PBEsol predicts that Ca4CdO5 (Immm, No. 71) has an electron effective mass of 0.44 m₀.